Computed values

Crystal; Space group; Case; Theory; Result; experiment
ThNI; P4/nmm, No. 129; -; rev-vdW-DF2; average volume per atom 25.9 A^3/atom; -
ZrBr2; R3m; -; rev-vdW-DF2; enthalpy of formation -1.36 eV per atom; ZrBr2 (phase not stated): formation enthalpy = -96.7 kcal/mol (298 K)
TiTcH; P4/mmm, No. 123; element: Ti; r²SCAN, with a core hole; "average Ti 2p3/2 binding energy (core-hole method) 454.44 eV; largest Ti 2p3/2 core-level shift between any two sites 0.00 eV"; -
MgHfB4; P6/mmm; -; r²SCAN, for the best-conducting or the mean polarisation; photon energy at which the interband ε_2 reaches 1 for the best-conducting or the mean polarization 0.81 eV; -